Relaxed structures from a DFT study of interstitial Zn at the 90° Shockley partial in Si (Fd-3m)

They can include metastable forms and reference structures, such as a clean host or a free molecule. Learned potentials proposed many of the starting structures, and made any amorphous part.

The defect in the dipole's cell (Si576Zn, charge +1), relaxed in r2SCAN:
577
Lattice="18.8433 -18.9121 -0.0004 21.0148 18.9121 -0.0003 0 0 15.3992" pbc="T T T"
Si 16.419 -13.047 0.024
Si 23.086 -12.982 0.045
Si 18.639 -12.236 0.028
Si 25.26 -12.135 0.047
Si 11.916 -9.887 0.013
Si 25.246 -9.793 0.008
Si 20.838 -9.067 -0.002
Si 7.477 -6.652 0.04
Si 9.71 -5.797 0.038
Si 29.777 -3.566 0.012
Si 35.299 2.623 0.047
Si 30.553 3.476 0.048
Si 30.644 5.856 0.025
Si 32.907 6.614 0.018
Si 26.245 9.065 0.003
Si 21.791 9.835 -0.001
Si 28.483 9.866 0.023
Si 15.194 12.155 0.043
Si 21.774 12.194 0.026
Si 17.403 12.898 0.018
Si 23.984 12.993 0.036
Si 17.361 15.219 0.045
Si 21.007 -16.156 0.08
Si 16.497 -15.411 0.05
Si 9.704 -3.381 0.061
Si 5.088 -2.748 0.092
Si 38.106 -0.422 0.09
Si 35.882 0.302 0.056
Si 8.641 2.9 0.131
Si 4.341 3.573 0.093
Si 23.896 15.353 0.069
Si 19.498 16.124 0.056
Si 31.988 -2.828 0.156
Si 4.756 -0.393 0.241
Si 2.503 0.399 0.158
Si 9.096 0.622 0.522
Si 32.575 -0.621 0.842
Si 11.358 0.627 1.427
Si 15.729 -0.41 1.707
Si 13.149 -3.49 1.825
Si 15.445 -2.758 1.832
Si 34.727 -0.653 1.849
Si 22.319 -0.397 1.834
Si 28.884 -0.423 1.824
Si 17.986 0.378 1.783
Si 24.539 0.42 1.842
Si 18.265 2.728 1.837
Si 11.766 2.91 1.791
Si 13.978 3.594 1.816
Si 15.252 -12.292 1.938
Si 15.258 -9.902 1.916
Si 21.946 -9.846 1.926
Si 28.521 -9.788 1.888
Si 17.494 -9.1 1.915
Si 10.806 -9.047 1.941
Si 24.145 -9.026 1.926
Si 30.749 -6.776 1.895
Si 17.54 -6.728 1.884
Si 24.179 -6.678 1.899
Si 10.828 -6.639 1.949
Si 13.083 -5.873 1.875
Si 19.773 -5.928 1.887
Si 26.388 -5.885 1.89
Si 19.881 -3.566 1.858
Si 26.474 -3.538 1.88
Si 22.112 -2.754 1.866
Si 28.691 -2.78 1.911
Si 24.897 2.762 1.884
Si 20.498 3.533 1.857
Si 27.178 3.532 1.913
Si 34.026 5.771 1.939
Si 14.043 5.934 1.859
Si 20.621 5.89 1.885
Si 27.289 5.899 1.919
Si 16.252 6.69 1.879
Si 22.849 6.693 1.896
Si 9.681 6.807 1.873
Si 16.285 9.032 1.917
Si 22.899 9.055 1.922
Si 11.902 9.819 1.886
Si 18.492 9.811 1.925
Si 25.126 9.849 1.932
Si 17.675 -16.176 1.977
Si 19.876 -15.365 1.991
Si 19.772 -13.009 1.956
Si 21.973 -12.203 1.961
Si 32.946 -6.032 1.997
Si 6.327 -5.885 1.97
Si 6.263 -3.514 2.004
Si 35.123 -2.946 1.975
Si 8.482 -2.653 2.021
Si 31.667 2.657 1.991
Si 5.44 2.768 2.026
Si 34.032 3.35 1.95
Si 7.565 3.666 2.042
Si 7.504 5.998 1.976
Si 29.549 6.659 1.963
Si 29.589 9.051 1.955
Si 18.477 12.155 1.961
Si 25.118 12.217 1.957
Si 20.666 12.976 1.957
Si 20.579 15.331 1.988
Si 22.767 16.141 2.002
Si 32.941 -3.715 2.071
Si 1.447 -0.411 2.083
Si 39.056 0.384 2.056
Si 5.828 0.423 2.184
Si 31.068 0.367 2.258
Si 8.101 -0.315 2.38
Si 12.369 -0.313 3.423
Si 14.657 0.396 3.607
Si 12.031 -2.657 3.741
Si 19.039 -0.416 3.73
Si 27.798 0.37 3.719
Si 14.98 2.742 3.735
Si 10.765 3.761 3.741
Si 18.62 -9.871 3.843
Si 14.155 -9.077 3.837
Si 20.837 -9.069 3.845
Si 27.421 -9.04 3.815
Si 14.192 -6.692 3.805
Si 20.873 -6.71 3.815
Si 27.43 -6.719 3.812
Si 29.65 -6.04 3.81
Si 16.444 -5.925 3.803
Si 23.088 -5.901 3.818
Si 29.668 -3.734 3.815
Si 16.542 -3.559 3.766
Si 23.185 -3.546 3.794
Si 18.8 -2.771 3.78
Si 25.4 -2.747 3.795
Si 25.58 -0.393 3.759
Si 21.277 0.398 3.764
Si 21.568 2.747 3.79
Si 28.284 2.701 3.84
Si 17.201 3.523 3.763
Si 23.818 3.556 3.811
Si 17.314 5.878 3.801
Si 23.944 5.916 3.827
Si 10.771 6.067 3.788
Si 12.99 6.743 3.789
Si 19.531 6.671 3.814
Si 26.191 6.701 3.846
Si 19.581 9.024 3.845
Si 12.998 9.064 3.814
Si 21.79 9.835 3.85
Si 21.006 -16.159 3.921
Si 16.501 -15.403 3.882
Si 16.419 -13.036 3.865
Si 23.077 -12.993 3.891
Si 18.641 -12.235 3.871
Si 25.25 -12.154 3.893
Si 11.918 -9.879 3.861
Si 25.224 -9.82 3.855
Si 7.479 -6.648 3.892
Si 9.713 -5.798 3.886
Si 9.708 -3.381 3.91
Si 5.093 -2.747 3.939
Si 37.881 -0.433 3.92
Si 35.548 0.308 3.871
Si 35.288 2.68 3.866
Si 30.616 3.438 3.941
Si 4.339 3.566 3.938
Si 30.663 5.833 3.905
Si 32.919 6.627 3.868
Si 26.244 9.074 3.861
Si 15.207 9.804 3.856
Si 28.483 9.872 3.88
Si 15.193 12.131 3.91
Si 21.777 12.193 3.877
Si 17.375 12.938 3.893
Si 23.987 12.992 3.886
Si 17.31 15.279 3.94
Si 23.903 15.35 3.917
Si 19.461 16.135 3.912
Si 31.796 -2.854 3.969
Si 2.53 0.402 3.994
Si 8.641 2.899 3.98
Si 4.774 -0.392 4.085
Si 31.156 -0.607 4.415
Si 9.098 0.622 4.371
Si 11.359 0.627 5.277
Si 28.966 -0.632 5.454
Si 15.72 -0.408 5.563
Si 17.973 0.38 5.644
Si 11.765 2.91 5.642
Si 28.518 -9.788 5.739
Si 30.741 -6.778 5.746
Si 17.554 -6.71 5.734
Si 24.155 -6.705 5.749
Si 13.086 -5.871 5.726
Si 19.786 -5.917 5.738
Si 26.359 -5.937 5.736
Si 19.892 -3.557 5.71
Si 26.41 -3.606 5.722
Si 13.149 -3.488 5.677
Si 28.618 -2.923 5.715
Si 15.444 -2.757 5.685
Si 22.125 -2.749 5.719
Si 22.349 -0.395 5.693
Si 24.583 0.416 5.698
Si 18.257 2.729 5.691
Si 24.917 2.76 5.735
Si 20.488 3.533 5.713
Si 13.977 3.595 5.668
Si 14.041 5.935 5.713
Si 20.616 5.888 5.738
Si 16.253 6.68 5.733
Si 9.68 6.807 5.725
Si 11.903 9.817 5.74
Si 17.676 -16.166 5.81
Si 19.877 -15.365 5.832
Si 13.076 -13.041 5.793
Si 19.771 -13.009 5.802
Si 15.304 -12.233 5.789
Si 21.971 -12.21 5.808
Si 15.285 -9.86 5.766
Si 21.936 -9.856 5.775
Si 17.517 -9.074 5.765
Si 10.81 -9.04 5.792
Si 24.133 -9.047 5.776
Si 10.831 -6.635 5.799
Si 32.925 -5.983 5.817
Si 6.327 -5.875 5.817
Si 35.012 -2.79 5.834
Si 39.033 0.388 5.809
Si 31.922 2.675 5.845
Si 27.205 3.525 5.761
Si 34.162 3.497 5.804
Si 27.302 5.895 5.77
Si 7.501 5.998 5.826
Si 22.841 6.698 5.751
Si 29.561 6.662 5.816
Si 16.289 9.018 5.771
Si 22.897 9.058 5.774
Si 29.594 9.055 5.807
Si 18.49 9.812 5.772
Si 25.123 9.857 5.785
Si 18.476 12.16 5.803
Si 25.119 12.223 5.808
Si 20.664 12.983 5.8
Si 20.578 15.341 5.826
Si 22.768 16.144 5.84
Si 32.87 -3.646 5.874
Si 6.266 -3.508 5.851
Si 8.486 -2.652 5.87
Si 1.432 -0.409 5.877
Si 34.599 -0.445 5.903
Si 5.437 2.769 5.875
Si 7.564 3.666 5.892
Si 5.836 0.425 6.032
Si 8.107 -0.314 6.231
Si 32.31 0.336 6.176
Si 12.365 -0.312 7.276
Si 28.041 0.317 7.457
Si 14.651 0.397 7.462
Si 16.547 -3.555 7.618
Si 23.202 -3.535 7.648
Si 18.806 -2.768 7.632
Si 12.03 -2.657 7.593
Si 25.423 -2.74 7.643
Si 19.047 -0.415 7.58
Si 25.738 -0.395 7.556
Si 21.289 0.396 7.612
Si 14.976 2.743 7.588
Si 21.571 2.746 7.637
Si 28.371 2.673 7.643
Si 17.198 3.522 7.619
Si 10.765 3.763 7.593
Si 10.77 6.07 7.64
Si 12.989 6.75 7.644
Si 16.561 -15.36 7.74
Si 16.453 -13 7.719
Si 23.074 -12.993 7.742
Si 18.667 -12.212 7.725
Si 25.249 -12.154 7.745
Si 11.927 -9.862 7.715
Si 18.635 -9.851 7.696
Si 25.224 -9.82 7.707
Si 14.166 -9.065 7.689
Si 20.85 -9.057 7.698
Si 27.422 -9.039 7.669
Si 14.197 -6.683 7.657
Si 20.885 -6.698 7.669
Si 27.432 -6.718 7.666
Si 7.477 -6.636 7.737
Si 29.654 -6.035 7.668
Si 16.45 -5.919 7.655
Si 23.1 -5.892 7.672
Si 9.714 -5.796 7.738
Si 29.664 -3.729 7.655
Si 35.819 0.406 7.705
Si 35.366 2.748 7.729
Si 30.712 3.402 7.745
Si 23.82 3.555 7.651
Si 30.7 5.817 7.731
Si 17.312 5.876 7.656
Si 23.944 5.915 7.673
Si 19.529 6.67 7.663
Si 26.19 6.702 7.685
Si 32.943 6.652 7.72
Si 19.582 9.022 7.688
Si 12.996 9.073 7.671
Si 26.245 9.076 7.707
Si 15.204 9.821 7.69
Si 21.789 9.839 7.698
Si 28.479 9.89 7.718
Si 15.188 12.153 7.724
Si 21.777 12.198 7.72
Si 17.372 12.967 7.714
Si 23.987 12.998 7.733
Si 17.29 15.318 7.735
Si 19.464 16.14 7.746
Si 20.997 -16.157 7.769
Si 9.708 -3.38 7.761
Si 31.807 -2.878 7.822
Si 5.095 -2.744 7.784
Si 38.042 -0.408 7.753
Si 2.507 0.401 7.813
Si 8.639 2.901 7.831
Si 4.334 3.565 7.787
Si 23.905 15.357 7.76
Si 4.76 -0.39 7.918
Si 31.38 -0.593 8.215
Si 9.097 0.625 8.223
Si 11.355 0.629 9.13
Si 29.136 -0.574 9.307
Si 15.723 -0.409 9.414
Si 13.149 -3.488 9.529
Si 15.445 -2.757 9.536
Si 22.399 -0.394 9.517
Si 17.979 0.379 9.493
Si 24.659 0.404 9.491
Si 18.26 2.727 9.542
Si 11.764 2.912 9.493
Si 13.975 3.598 9.52
Si 13.102 -13.012 9.647
Si 15.325 -12.214 9.644
Si 15.296 -9.846 9.619
Si 21.947 -9.844 9.629
Si 28.521 -9.782 9.593
Si 17.526 -9.064 9.618
Si 10.812 -9.038 9.644
Si 24.145 -9.03 9.629
Si 30.745 -6.752 9.612
Si 17.561 -6.702 9.586
Si 24.177 -6.684 9.602
Si 13.086 -5.87 9.578
Si 19.794 -5.911 9.59
Si 26.385 -5.904 9.59
Si 19.902 -3.551 9.562
Si 26.459 -3.563 9.573
Si 28.679 -2.857 9.562
Si 22.139 -2.744 9.571
Si 34.869 -0.428 9.642
Si 24.936 2.754 9.557
Si 20.492 3.532 9.56
Si 27.225 3.504 9.554
Si 14.04 5.939 9.564
Si 20.618 5.888 9.585
Si 27.309 5.883 9.592
Si 16.249 6.693 9.58
Si 22.843 6.697 9.597
Si 29.555 6.686 9.613
Si 9.681 6.812 9.578
Si 16.284 9.036 9.613
Si 22.898 9.059 9.621
Si 29.591 9.072 9.633
Si 11.902 9.837 9.6
Si 18.491 9.815 9.607
Si 25.123 9.858 9.631
Si 18.478 12.161 9.622
Si 20.668 12.983 9.644
Si 17.692 -16.156 9.679
Si 19.89 -15.356 9.693
Si 19.78 -12.999 9.66
Si 21.98 -12.2 9.664
Si 10.831 -6.633 9.653
Si 32.95 -6.004 9.658
Si 6.326 -5.875 9.668
Si 32.917 -3.681 9.702
Si 6.263 -3.507 9.701
Si 35.055 -2.8 9.661
Si 8.483 -2.651 9.719
Si 1.477 -0.403 9.738
Si 39.106 0.407 9.679
Si 31.985 2.711 9.68
Si 5.433 2.77 9.725
Si 34.209 3.535 9.661
Si 7.561 3.668 9.742
Si 7.502 6.001 9.678
Si 25.118 12.225 9.655
Si 20.586 15.34 9.662
Si 22.776 16.146 9.685
Si 32.698 0.427 9.801
Si 5.821 0.424 9.875
Si 8.096 -0.313 10.076
Si 12.363 -0.312 11.126
Si 28.068 0.343 11.31
Si 14.65 0.396 11.309
Si 12.027 -2.657 11.443
Si 19.067 -0.415 11.42
Si 25.757 -0.382 11.393
Si 21.32 0.394 11.441
Si 14.979 2.741 11.435
Si 10.763 3.765 11.443
Si 18.633 -9.856 11.549
Si 14.164 -9.068 11.542
Si 27.436 -9.012 11.522
Si 14.197 -6.685 11.509
Si 20.89 -6.696 11.52
Si 27.455 -6.682 11.521
Si 29.672 -5.961 11.534
Si 16.449 -5.92 11.506
Si 23.108 -5.885 11.524
Si 16.548 -3.555 11.468
Si 29.702 -3.631 11.526
Si 23.222 -3.528 11.499
Si 18.808 -2.768 11.479
Si 25.451 -2.726 11.498
Si 21.582 2.746 11.479
Si 28.347 2.706 11.471
Si 17.199 3.527 11.465
Si 23.834 3.546 11.484
Si 30.644 3.502 11.503
Si 17.312 5.883 11.501
Si 23.95 5.909 11.514
Si 30.676 5.881 11.523
Si 10.771 6.071 11.491
Si 19.53 6.674 11.508
Si 26.197 6.693 11.519
Si 12.988 6.754 11.495
Si 19.581 9.027 11.531
Si 12.998 9.08 11.524
Si 26.246 9.069 11.549
Si 15.207 9.824 11.544
Si 21.79 9.838 11.546
Si 17.393 12.933 11.547
Si 17.343 15.269 11.547
Si 21.007 -16.153 11.628
Si 16.544 -15.375 11.609
Si 16.444 -13.015 11.578
Si 23.083 -12.984 11.596
Si 18.661 -12.218 11.582
Si 25.257 -12.141 11.597
Si 11.928 -9.867 11.57
Si 25.237 -9.802 11.559
Si 20.85 -9.056 11.55
Si 7.476 -6.644 11.588
Si 9.711 -5.796 11.588
Si 9.704 -3.379 11.612
Si 31.891 -2.887 11.642
Si 5.093 -2.745 11.637
Si 38.094 -0.409 11.607
Si 35.88 0.376 11.569
Si 35.349 2.703 11.597
Si 4.341 3.573 11.642
Si 32.937 6.644 11.568
Si 28.482 9.876 11.566
Si 15.198 12.155 11.583
Si 21.777 12.197 11.568
Si 23.987 12.996 11.582
Si 23.902 15.355 11.611
Si 19.494 16.135 11.589
Si 31.964 -0.559 11.716
Si 2.528 0.406 11.682
Si 8.637 2.902 11.681
Si 4.771 -0.389 11.778
Si 9.087 0.623 12.073
Si 11.351 0.626 12.978
Si 30.801 0.573 13.245
Si 15.728 -0.409 13.256
Si 17.984 0.38 13.33
Si 24.659 0.405 13.342
Si 11.763 2.909 13.341
Si 28.526 -9.772 13.443
Si 17.547 -6.724 13.435
Si 13.083 -5.871 13.428
Si 19.782 -5.923 13.438
Si 26.394 -5.883 13.447
Si 19.897 -3.56 13.408
Si 13.148 -3.489 13.377
Si 26.482 -3.538 13.441
Si 15.443 -2.757 13.383
Si 22.136 -2.747 13.415
Si 28.767 -0.465 13.399
Si 22.399 -0.396 13.363
Si 18.265 2.73 13.386
Si 24.926 2.755 13.408
Si 20.498 3.535 13.403
Si 27.205 3.518 13.4
Si 13.976 3.593 13.367
Si 14.042 5.933 13.409
Si 20.62 5.892 13.433
Si 27.302 5.89 13.44
Si 16.251 6.69 13.43
Si 22.848 6.694 13.442
Si 9.683 6.819 13.427
Si 11.904 9.853 13.448
Si 17.689 -16.167 13.538
Si 19.886 -15.358 13.548
Si 19.78 -13.002 13.512
Si 15.261 -12.291 13.495
Si 21.98 -12.197 13.515
Si 15.263 -9.899 13.47
Si 21.951 -9.841 13.48
Si 17.5 -9.096 13.468
Si 10.807 -9.041 13.494
Si 24.15 -9.021 13.48
Si 24.184 -6.674 13.455
Si 30.754 -6.731 13.463
Si 10.828 -6.635 13.502
Si 32.955 -5.981 13.516
Si 6.325 -5.882 13.52
Si 35.164 -2.918 13.504
Si 28.71 -2.809 13.467
Si 35.031 -0.599 13.486
Si 31.659 2.751 13.486
Si 34.066 3.335 13.513
Si 34.033 5.768 13.497
Si 7.506 6.005 13.528
Si 29.557 6.663 13.471
Si 16.286 9.033 13.465
Si 22.898 9.056 13.469
Si 29.59 9.054 13.489
Si 18.494 9.808 13.458
Si 25.126 9.85 13.479
Si 18.484 12.151 13.476
Si 25.116 12.219 13.506
Si 20.671 12.977 13.497
Si 20.588 15.332 13.52
Si 22.775 16.143 13.54
Si 32.97 -3.651 13.575
Si 6.259 -3.511 13.554
Si 8.479 -2.652 13.571
Si 1.482 -0.405 13.599
Si 39.113 0.398 13.554
Si 5.438 2.772 13.578
Si 7.564 3.671 13.594
Si 5.818 0.424 13.739
Si 8.093 -0.314 13.933
Zn 32.855 -0.116 14.013
Si 12.367 -0.313 14.972
Si 14.656 0.396 15.156
Si 16.544 -3.561 15.314
Si 23.197 -3.54 15.349
Si 18.803 -2.771 15.324
Si 12.028 -2.657 15.292
Si 19.056 -0.417 15.262
Si 25.605 -0.383 15.332
Si 21.303 0.395 15.282
Si 27.824 0.408 15.329
Si 14.982 2.741 15.283
Si 21.579 2.747 15.329
Si 17.203 3.525 15.313
Si 23.831 3.548 15.339
Si 10.766 3.762 15.291
Si 10.773 6.068 15.337
Si 12.991 6.746 15.337
Si 18.62 -9.873 15.397
Si 14.151 -9.084 15.388
Si 27.447 -8.994 15.37
Si 14.191 -6.697 15.355
Si 20.877 -6.707 15.368
Si 27.481 -6.658 15.371
Si 16.442 -5.927 15.353
Si 23.092 -5.894 15.372
Si 29.702 -5.915 15.384
Si 25.416 -2.736 15.356
Si 28.25 2.74 15.367
Si 17.315 5.881 15.351
Si 23.95 5.91 15.366
Si 19.532 6.676 15.361
Si 26.198 6.689 15.377
Si 19.58 9.031 15.39
Si 13.001 9.068 15.362
Si 15.206 9.823 15.394
